Simulation summary

[RPBE] Ni3Si (space group Pm-3m) (remark: not checked against measurements): G/A (ballistic) across (001) = 0.249 ×10¹⁵ S/m², G/A (ballistic) across (110) = 0.278 ×10¹⁵ S/m², G/A (ballistic) across (111) = 0.281 ×10¹⁵ S/m², orientation-averaged ballistic conductance per unit area = 0.273 ×10¹⁵ S/m²
[hybrid DFT (HSE06)] Ta₂N (space group P3̄m1, No. 164) (remark: not checked against measurements): G/A (ballistic) across (0001) = 0.906 ×10¹⁵ S/m², G/A (ballistic) across (101̄0) = 0.676 ×10¹⁵ S/m², G/A (ballistic) across (112̄0) = 0.680 ×10¹⁵ S/m², G/A (ballistic) across (101̄1) = 0.732 ×10¹⁵ S/m², orientation-averaged ballistic conductance per unit area = 0.750 ×10¹⁵ S/m²
[r2SCAN + spin-orbit coupling] ScCuGe (space group P6̄2m, No. 189), r2SCAN-optimized geometry: G/A (ballistic) across (0001) = 0.181 ×10¹⁵ S/m², G/A (ballistic) across (101̄0) = 0.102 ×10¹⁵ S/m², G/A (ballistic) across (112̄0) = 0.0985 ×10¹⁵ S/m², G/A (ballistic) across (101̄1) = 0.162 ×10¹⁵ S/m²
[DFT (r2SCAN)] LaAuSb (space group P6₃/mmc, No. 194), r2SCAN-optimized geometry (remark: without dispersion, so weakly bound layers or chains may lie too far apart; its Fermi surface is small, so slight doping could change this greatly): G/A (ballistic) across (0001) = 0.0157 ×10¹⁵ S/m², G/A (ballistic) across (101̄0) = 0.0234 ×10¹⁵ S/m², G/A (ballistic) across (112̄0) = 0.0232 ×10¹⁵ S/m², G/A (ballistic) across (101̄1) = 0.0232 ×10¹⁵ S/m²
[hybrid DFT (HSE06)] BaPdAs₂ (space group Cmcm, No. 63), structure optimized with r2SCAN, axes chosen so that b > a > c: G/A (ballistic) across (111) = 0.380 ×10¹⁵ S/m²
[DFT (PBEsol)] TaRhTe₄ (space group Pmn2₁, No. 31), relaxed using the r2SCAN functional, a the shortest axis and c the longest (remark: without dispersion, so weakly bound layers or chains may lie too far apart): G/A (ballistic) across (111) = 0.0720 ×10¹⁵ S/m²
[r2SCAN + spin-orbit coupling] ZrCo6Ge6 (space group P6/mmm), r2SCAN structure: G/A (ballistic) across (0001) = 0.753 ×10¹⁵ S/m², G/A (ballistic) across (101̄0) = 0.306 ×10¹⁵ S/m², G/A (ballistic) across (112̄0) = 0.310 ×10¹⁵ S/m², G/A (ballistic) across (101̄1) = 0.459 ×10¹⁵ S/m²
[r2SCAN + spin-orbit coupling] ScGe (space group Cmcm, No. 63), structure optimized with r2SCAN, axes chosen so that b > a > c: G/A (ballistic) across (001) = 0.777 ×10¹⁵ S/m², G/A (ballistic) across (100) = 0.231 ×10¹⁵ S/m², G/A (ballistic) across (010) = 0.316 ×10¹⁵ S/m², G/A (ballistic) across (110) = 0.253 ×10¹⁵ S/m², G/A (ballistic) across (101) = 0.579 ×10¹⁵ S/m², G/A (ballistic) across (011) = 0.731 ×10¹⁵ S/m²
[LAK] SrNi₂As₂ (space group I4/mmm, No. 139), r2SCAN-optimized geometry: G/A (ballistic) across (001) = 0.413 ×10¹⁵ S/m², G/A (ballistic) across (100) = 0.716 ×10¹⁵ S/m², G/A (ballistic) across (110) = 0.701 ×10¹⁵ S/m², G/A (ballistic) across (101) = 0.690 ×10¹⁵ S/m², G/A (ballistic) across (111) = 0.689 ×10¹⁵ S/m²
[r2SCAN + spin-orbit coupling] NbIrSi (space group Pnma, No. 62), after r2SCAN structural relaxation, unit cell with b < a < c: G/A (ballistic) across (111) = 0.157 ×10¹⁵ S/m²
[DFT (PBEsol)] NbSn₂ (space group Fddd, No. 70), relaxed using the r2SCAN functional, a the shortest axis and c the longest: G/A (ballistic) across (001) = 0.310 ×10¹⁵ S/m², G/A (ballistic) across (100) = 0.344 ×10¹⁵ S/m², G/A (ballistic) across (010) = 0.395 ×10¹⁵ S/m², G/A (ballistic) across (110) = 0.367 ×10¹⁵ S/m², G/A (ballistic) across (101) = 0.342 ×10¹⁵ S/m², G/A (ballistic) across (011) = 0.391 ×10¹⁵ S/m²
[hybrid DFT (HSE06)] Lu₅Ir₃ (space group P6₃/mcm, No. 193), r2SCAN-optimized geometry: G/A (ballistic) across (0001) = 0.246 ×10¹⁵ S/m², G/A (ballistic) across (101̄0) = 0.266 ×10¹⁵ S/m², G/A (ballistic) across (112̄0) = 0.265 ×10¹⁵ S/m², G/A (ballistic) across (101̄1) = 0.267 ×10¹⁵ S/m²
[LAK] nickeline (NiAs) (space group P63/mmc), r2SCAN structure (remark: the lattice has imaginary phonons at 295 K in one or more functionals): G/A (ballistic) across (0001) = 0.966 ×10¹⁵ S/m², G/A (ballistic) across (101̄0) = 0.811 ×10¹⁵ S/m², G/A (ballistic) across (112̄0) = 0.838 ×10¹⁵ S/m², G/A (ballistic) across (101̄1) = 0.834 ×10¹⁵ S/m²
[LAK] cubic TiC, r2SCAN-optimized geometry: G/A (ballistic) across (001) = 0.306 ×10¹⁵ S/m², G/A (ballistic) across (110) = 0.323 ×10¹⁵ S/m², G/A (ballistic) across (111) = 0.337 ×10¹⁵ S/m²
[hybrid DFT (HSE06)] Y₂Ni₂Ga (space group Immm, No. 71), relaxed using the r2SCAN functional, a the shortest axis and c the longest: G/A (ballistic) across (001) = 0.472 ×10¹⁵ S/m², G/A (ballistic) across (100) = 0.566 ×10¹⁵ S/m², G/A (ballistic) across (010) = 0.291 ×10¹⁵ S/m², G/A (ballistic) across (110) = 0.509 ×10¹⁵ S/m², G/A (ballistic) across (101) = 0.588 ×10¹⁵ S/m², G/A (ballistic) across (011) = 0.357 ×10¹⁵ S/m²
[LAK] LaNi2Sn2 (space group I4/mmm), r2SCAN structure: G/A (ballistic) across (001) = 0.637 ×10¹⁵ S/m², G/A (ballistic) across (100) = 0.564 ×10¹⁵ S/m², G/A (ballistic) across (110) = 0.557 ×10¹⁵ S/m², G/A (ballistic) across (101) = 0.606 ×10¹⁵ S/m², G/A (ballistic) across (111) = 0.579 ×10¹⁵ S/m²
[DFT (r2SCAN)] Pt₇Cu (space group Fm3̄m, No. 225), r2SCAN-optimized geometry: G/A (ballistic) across (001) = 1.49 ×10¹⁵ S/m², G/A (ballistic) across (110) = 1.48 ×10¹⁵ S/m², G/A (ballistic) across (111) = 1.40 ×10¹⁵ S/m²
[DFT (PBEsol)] CsCu4Se3 (space group P4/mmm), r2SCAN structure: G/A (ballistic) across (001) = 0.0775 ×10¹⁵ S/m², G/A (ballistic) across (100) = 0.275 ×10¹⁵ S/m², G/A (ballistic) across (110) = 0.264 ×10¹⁵ S/m², G/A (ballistic) across (101) = 0.261 ×10¹⁵ S/m², G/A (ballistic) across (111) = 0.258 ×10¹⁵ S/m²
[DFT (r2SCAN)] TiRuSi (space group Ima2, No. 46), structure optimized with r2SCAN, axes chosen so that b > a > c: G/A (ballistic) across (001) = 0.148 ×10¹⁵ S/m², G/A (ballistic) across (100) = 0.310 ×10¹⁵ S/m², G/A (ballistic) across (010) = 0.120 ×10¹⁵ S/m², G/A (ballistic) across (110) = 0.283 ×10¹⁵ S/m², G/A (ballistic) across (101) = 0.242 ×10¹⁵ S/m², G/A (ballistic) across (011) = 0.153 ×10¹⁵ S/m²
[LAK] MgAlSi (space group Pnma, No. 62) (remark: not checked against measurements): G/A (ballistic) across (001) = 0.552 ×10¹⁵ S/m², G/A (ballistic) across (100) = 0.257 ×10¹⁵ S/m², G/A (ballistic) across (010) = 0.648 ×10¹⁵ S/m², G/A (ballistic) across (110) = 0.569 ×10¹⁵ S/m², G/A (ballistic) across (101) = 0.394 ×10¹⁵ S/m², G/A (ballistic) across (011) = 0.611 ×10¹⁵ S/m²
[DFT (PBEsol)] Pt₃Ge₂ (space group Cmcm, No. 63), crystal structure from r2SCAN, cell edges a, c, b in order of increasing length: G/A (ballistic) across (001) = 0.515 ×10¹⁵ S/m², G/A (ballistic) across (100) = 0.739 ×10¹⁵ S/m², G/A (ballistic) across (010) = 0.484 ×10¹⁵ S/m², G/A (ballistic) across (110) = 0.719 ×10¹⁵ S/m², G/A (ballistic) across (101) = 0.693 ×10¹⁵ S/m², G/A (ballistic) across (011) = 0.503 ×10¹⁵ S/m²
[RPBE] WAlB (space group Cmcm, No. 63) (remark: not checked against measurements): G/A (ballistic) across (111) = 0.379 ×10¹⁵ S/m², orientation-averaged ballistic conductance per unit area = 0.330 ×10¹⁵ S/m²
[DFT (PBEsol)] theta-TaN (space group P-6m2), r2SCAN structure (remark: its Fermi surface is small, so slight doping could change this greatly): G/A (ballistic) across (0001) = 0.0314 ×10¹⁵ S/m², G/A (ballistic) across (101̄0) = 0.0452 ×10¹⁵ S/m², G/A (ballistic) across (112̄0) = 0.0453 ×10¹⁵ S/m², G/A (ballistic) across (101̄1) = 0.0403 ×10¹⁵ S/m²
[DFT (PBEsol)] L12 Cu3Au (space group Pm-3m) (remark: not checked against measurements): G/A (ballistic) across (001) = 0.761 ×10¹⁵ S/m², G/A (ballistic) across (110) = 0.807 ×10¹⁵ S/m², G/A (ballistic) across (111) = 0.807 ×10¹⁵ S/m², orientation-averaged ballistic conductance per unit area = 0.790 ×10¹⁵ S/m²
[hybrid DFT (HSE06)] Ba3Al5 (space group P63/mmc), r2SCAN structure: G/A (ballistic) across (0001) = 0.246 ×10¹⁵ S/m², G/A (ballistic) across (101̄0) = 0.188 ×10¹⁵ S/m², G/A (ballistic) across (112̄0) = 0.190 ×10¹⁵ S/m², G/A (ballistic) across (101̄1) = 0.209 ×10¹⁵ S/m²
[hybrid DFT (HSE06)] HfCuSiAs (space group P4/nmm, No. 129), r2SCAN-optimized geometry: G/A (ballistic) across (001) = 0.121 ×10¹⁵ S/m², G/A (ballistic) across (100) = 0.303 ×10¹⁵ S/m², G/A (ballistic) across (110) = 0.266 ×10¹⁵ S/m², G/A (ballistic) across (101) = 0.288 ×10¹⁵ S/m², G/A (ballistic) across (111) = 0.259 ×10¹⁵ S/m²
[LAK] TiFe (space group Pm-3m), r2SCAN structure: G/A (ballistic) across (001) = 0.302 ×10¹⁵ S/m², G/A (ballistic) across (110) = 0.299 ×10¹⁵ S/m², G/A (ballistic) across (111) = 0.301 ×10¹⁵ S/m²
[hybrid DFT (HSE06)] HfRhSn (space group P6̄2m, No. 189), r2SCAN-optimized geometry: G/A (ballistic) across (0001) = 0.498 ×10¹⁵ S/m², G/A (ballistic) across (101̄0) = 0.0568 ×10¹⁵ S/m², G/A (ballistic) across (112̄0) = 0.0559 ×10¹⁵ S/m², G/A (ballistic) across (101̄1) = 0.433 ×10¹⁵ S/m²
[DFT (r2SCAN)] WNiP₂ (space group P6₃/mmc, No. 194), r2SCAN-optimized geometry: G/A (ballistic) across (0001) = 0.356 ×10¹⁵ S/m², G/A (ballistic) across (101̄0) = 0.346 ×10¹⁵ S/m², G/A (ballistic) across (112̄0) = 0.341 ×10¹⁵ S/m², G/A (ballistic) across (101̄1) = 0.350 ×10¹⁵ S/m²
[DFT (PBEsol)] Ni₂Zn₃Si (space group Fd3̄m, No. 227), r2SCAN-optimized geometry: G/A (ballistic) across (001) = 0.581 ×10¹⁵ S/m², G/A (ballistic) across (110) = 0.592 ×10¹⁵ S/m², G/A (ballistic) across (111) = 0.583 ×10¹⁵ S/m²
[r2SCAN + spin-orbit coupling] Heusler ScPd2Sn (space group Fm-3m), r2SCAN structure: G/A (ballistic) across (001) = 0.495 ×10¹⁵ S/m², G/A (ballistic) across (110) = 0.538 ×10¹⁵ S/m², G/A (ballistic) across (111) = 0.555 ×10¹⁵ S/m²
[r2SCAN + spin-orbit coupling] BaAl₂Si₂ (space group Cmcm, No. 63), crystal structure from r2SCAN, cell edges a, c, b in order of increasing length: G/A (ballistic) across (001) = 0.109 ×10¹⁵ S/m², G/A (ballistic) across (100) = 0.150 ×10¹⁵ S/m², G/A (ballistic) across (010) = 0.131 ×10¹⁵ S/m², G/A (ballistic) across (110) = 0.149 ×10¹⁵ S/m², G/A (ballistic) across (101) = 0.146 ×10¹⁵ S/m², G/A (ballistic) across (011) = 0.120 ×10¹⁵ S/m²